Calculated properties

At the ωB97M-V//PBE0-D3(BJ) level, the gas-phase reaction BiMe3 + NH3 → BiMe2(NH2) + CH4 (remark: not checked against measurements; the barrier from the reactants' complex may be much higher) shows an enthalpy of activation at 298 K (one step, relative to separated reactants) of 178.1 kJ mol⁻¹, a one-step Gibbs activation energy at 298 K and 1 bar with respect to the free reactants of 218 kJ mol⁻¹, a one-step Gibbs activation energy at 500 K and 1 bar with respect to the free reactants of 245 kJ mol⁻¹ and a one-step Gibbs activation energy at 700 K and 1 bar with respect to the free reactants of 272 kJ mol⁻¹. At the CCSD(T)//PBE0-D3(BJ) level, the gas-phase reaction Ru(allyl)2(CO)2 + NH3 → Ru(allyl)(NH2)(CO)2 + propene (remark: not checked against measurements; the saddle lies below the separated products; the barrier from the reactants' complex may be much higher) shows an enthalpy of activation at 298 K (one step, relative to separated reactants) of 76.8 kJ mol⁻¹. At the ωB97M-V//ωB97X-D3(BJ) level, the gas-phase reaction HfCp2Cl2 + cyclo[NHSiH2NHSiH2] → Hf(NHSiH2NHSiH2Cl)Cp2Cl (second reactant: a molecular model of a silazane ring of two Si; surface modeled: silicon nitride) (remark: not checked against measurements; a structure keeps a stray imaginary mode) shows an enthalpy of the singlet transition state relative to the separated reactants at 298 K of 10.2 kJ mol⁻¹. According to PBE0-D3(BJ)//ωB97X-D3(BJ), the gas-phase reaction CH3C(O)OH + Si(CH3)(OSiH3)3 → CH4 + Si(OSiH3)3(OC(O)(CH3)) (second reactant: a molecular model of a methyl; surface modeled: a low-k organosilicate) (remark: not checked against measurements) has an enthalpy of the singlet transition state relative to the separated reactants at 298 K of 133.8 kJ mol⁻¹. At the r2SCAN-D4//ωB97X-D3(BJ) level, the reaction of TaI5 with HCl to form TaClI4 and HI in the gas phase (remark: the same calculation in ωB97M-V missed its lab check on activation energies) shows an enthalpy of the singlet transition state relative to the separated reactants at 298 K of 4.7 kJ mol⁻¹. According to r2SCAN-D4//PBE0-D3(BJ), the gas-phase reaction B(OiPr)3 + HF → BF(OiPr)2 + iPrOH (remark: not checked against measurements; the barrier from the reactants' complex may be much higher) has an enthalpy of activation at 298 K (one step, relative to separated reactants) of 52.9 kJ mol⁻¹. At the PW6B95-D3(BJ)//ωB97X-D3(BJ) level, the gas-phase ligand-exchange reaction Zn(C2H5)2 + Si2H6 → ZnH(C2H5) + CH3CH2SiH2SiH3 (remark: not checked against measurements) shows an enthalpy of the singlet transition state relative to the separated reactants at 298 K of 112.4 kJ mol⁻¹. According to ωB97M(2)//PBE0-D3(BJ), the gas-phase reaction Bi(NiPr2)3 → Bi(NHiPr)(NiPr2)2 + propene (remark: not checked against measurements) has an enthalpy of activation, ΔH‡, at T = 298 K for one step of 238.4 kJ mol⁻¹. According to ωB97M-V//ωB97X-D3(BJ), the insertion reaction Zn(CH3)2 + SiF2 → Zn(SiF2CH3)(CH3) in the gas phase (remark: this method missed its lab check on activation energies) has an enthalpy of the singlet transition state relative to the separated reactants at 298 K of 7.4 kJ mol⁻¹. According to ωB97M(2)//PBE0-D3(BJ), the gas-phase reaction Ta(NMe2)5 + NH3 → Ta(NH2)(NMe2)4 + HNMe2 (remark: not checked against measurements; the barrier from the reactants' complex may be much higher) has an enthalpy of activation at 298 K (one step, relative to separated reactants) of 16.4 kJ mol⁻¹. At the ωB97M(2)//PBE0-D3(BJ) level, the gas-phase reaction Si(iPr)4 → SiH(iPr)3 + propene (remark: not checked against measurements) shows an enthalpy of activation, ΔH‡, at T = 298 K for one step of 366.5 kJ mol⁻¹. At the ωB97M-V//ωB97X-D3(BJ) level, the gas-phase silylation reaction ZrF4 + SiH4 → Zr(SiH3)F3 + HF (remark: not checked against measurements; the saddle lies below the separated products) shows an enthalpy of the singlet transition state relative to the separated reactants at 298 K of 203.9 kJ mol⁻¹. According to CCSD(T)//PBE0-D3(BJ), the gas-phase reaction NiCp2 + H2O → NiCp(OH) + CpH (remark: not checked against measurements; the program warned about an electronic state; the barrier from the reactants' complex may be much higher) has an enthalpy of activation at 298 K (one step, relative to separated reactants) of 141.7 kJ mol⁻¹. According to PBE0-D3(BJ)//ωB97X-D3(BJ), the gas-phase addition of HCl to WOCl4 to form W(OH)Cl5 (remark: not checked against measurements) has an enthalpy of the singlet transition state relative to the separated reactants at 298 K of 75.5 kJ mol⁻¹. According to CCSD(T)//ωB97M-V, the gas-phase reaction SbBr3 + NH3 → SbBr2(NH2) + HBr (remark: not checked against measurements; the saddle lies below the separated products; the barrier from the reactants' complex may be much higher) has an enthalpy of activation at 298 K (one step, relative to separated reactants) of 51.9 kJ mol⁻¹. At the r2SCAN-D4//ωB97X-D3(BJ) level, the gas-phase silylation reaction WF6 + Si2H6 → W(SiH3)F5 + SiH3F (remark: not checked against measurements) shows an enthalpy of the singlet transition state relative to the separated reactants at 298 K of 188.4 kJ mol⁻¹.